First-principles data

formula; system; method; maximum distance from Si to its first-shell neighbors [Å]; relative change in volume ΔV/V0 [%]
HP1-SiS2; 8 GPa; HSE06+D3; 2.106; -23.11